Simulation summary

Within CHGNet 0.3.0 (machine-learned potential), Ni$_4$Au (R$\bar{3}$m) (at 4 gigapascals) is found to have a lowest zone-centre optic mode frequency (negative when imaginary) of 20.85 cm⁻¹.

Within DFT (PBEsol), TiMnRhSi (F$\bar{4}$3m) is found to have a lowest zone-centre optic mode frequency (negative when imaginary) of 265.5 cm⁻¹.

MoSSe (Cm) (under biaxial strain of +2.25% in the (100) plane, other dimensions fixed) was studied in r²SCAN+D3(BJ), where its lowest zone-centre optic mode frequency (negative when imaginary) equals 119.0 cm⁻¹.

Within DFT-LDA, Cu2CdSnSSe3 (Cm) is found to have a lowest zone-centre optic mode frequency (negative when imaginary) of 49.70 cm⁻¹.

Mg$_3$Pt$_2$ZnSi$_2$ (P3m1) was studied in DFT (PBEsol), where its lowest zone-centre optic mode frequency (negative when imaginary) equals 70.85 cm⁻¹, its phonon-limited basal-plane resistivity at 300 K equals 15.42 micro-ohm cm, its total EPC strength λ equals 0.668 and its mean free path of electrons at 300 K equals 9.357 nm.

ZnLa$_2$VO$_6$ (R$\bar{3}$) was studied in PET-OMat-S (machine-learned potential), where its lowest zone-centre optic mode frequency (negative when imaginary) equals -128.9 cm⁻¹.

Within PET-MAD-S 1.6+D3(BJ) (machine-learned potential), CdSiN2 (I-42d) (-2.4% biaxial strain in the (001) plane) is found to have a lowest zone-centre optic mode frequency (negative when imaginary) of 121.1 cm⁻¹.

palmierite-type Sr$_3$V$_2$O$_8$ was studied in r2SCAN meta-GGA, where its lowest zone-centre optic mode frequency (negative when imaginary) equals -68.53 cm⁻¹, its mean electronic dielectric constant ε$_∞$ equals 3.590, its mean long-wavelength refractive index equals 1.895 and its optical anisotropy Δn (n$_e$ − n$_o$) equals 0.012.